Calculated properties

Crystal & Space group & System & Theory & Remark & Isotropic ¹⁷O hyperfine coupling a [MHz] & Axial ¹⁷O hyperfine coupling b (A∥ = a + 2b) [MHz] & Quadrupole coupling eQVzz/h of ¹⁷O [MHz] & Net spin on the atom (in its Voronoi cell) [electrons] \\
\hline
alpha-alumina & - & La-for-Al substitution neighboring a Zr-for-Al substitution, charge +2, spin 1/2, about C1 symmetry, nucleus: O with 4 Al at 1.85 to 1.97 Å, 2.58 Å from the atom with the most spin & DD-PBE0 on HSE06 geometries & - & -3.74 & -4.33 & 2.19 & 0.022 \\
ferroelectric orthorhombic hafnium oxide & - & Sr-for-Hf substitution neighboring a Sr-for-Hf substitution, charge 0, spin 1, about C1 symmetry, nucleus: O with 2 Hf at 2.02 to 2.07 Å, 1 O at 2.23 Å and 1 Sr at 2.57 Å, 3.14 Å from the atom with the most spin & DD-PBE0 on HSE06 geometries & the electron may be partly the host's own & -23.9 & -40.2 & -8.54 & 0.505 \\
monoclinic zirconia & - & La-for-Zr substitution neighboring a vacancy on the O sublattice, charge -2, spin 1/2, on the O site with 3 Zr at a mean 2.09 Å, about C1 symmetry, nucleus: O with 3 Zr at 2.06 to 2.14 Å, 3.72 Å from the atom with the most spin & DD-PBE0 on HSE06 geometries & - & -14.8 & -2.81 & 0.83 & 0.045 \\
α-quartz SiO2 & P3221 & Tc on Si's site, charge +1, spin 1, about C2 symmetry, nucleus: O with 1 Si at 1.67 Å and 1 Tc at 1.80 Å, 1.8 Å from the atom with the most spin, mean of 2 alike & DD-PBE0 on HSE06 geometries & - & -8.81 & 7.32 & -5.69 & 0.142 \\
HZO & Pc & C-for-O substitution neighboring a Mg-for-Hf substitution, polar orthorhombic phase, Hf and Zr in alternate (001) planes, charge -1, spin 1/2, on the O site with 2 Hf and 1 Zr at a mean 2.11 Å, about C1 symmetry, nucleus: O with 2 Hf at 2.06 to 2.38 Å and 2 Zr at 2.14 to 2.18 Å, 2.51 Å from the atom with the most spin & DD-PBE0 on HSE06 geometries & - & -27.4 & -5.61 & -1.20 & 0.043 \\
monoclinic gallium oxide & - & Ca-for-Ga substitution neighboring a Si-for-Ga substitution, charge +1, spin 1/2, on the Ga site with 4 O at a mean 1.84 Å and the Ga site with 6 O at a mean 2.00 Å, about C1 symmetry, nucleus: O with 2 Ga at 1.91 to 2.06 Å and 1 Ca at 2.32 Å, with the most spin & DD-PBE0 on HSE06 geometries & - & -53.8 & -128 & -14.5 & 0.869 \\